PET-OMAD-S (machine-learned potential) predicts that cubic tantalum(III) nitride has a B0 of 374 GPa. Experiment gives TaN (phase not stated) a bulk modulus of 288 GPa.
PET-OMat-S (machine-learned potential) predicts that HFeSe2 (space group Pnnm, no. 58) has a B0 of 109 GPa.
PET-MAD-S 1.6 (machine-learned potential) gives PbGe7 (space group P3m1) a B0 of 54 GPa.
GFN1-xTB (tight binding) gives CdPb3Te4 (space group I4/mmm, no. 139) a B0 of 82 GPa.
SevenNet-l3i5 (machine-learned potential) gives CdAlInO4 (space group R3m, no. 160) a B0 of 151 GPa.
MACE-MPA-0 (machine-learned potential) gives GaCuNiTi (space group P4mm, no. 99) a B0 of 123 GPa.
PET-OMAD-S (machine-learned potential) gives In3Ga4As7 (space group R3m) a B0 of 58 GPa.
MACE-MPA-0 (machine-learned potential) gives Pt2Ni (space group Fm-3m, no. 225) a B0 of 176 GPa.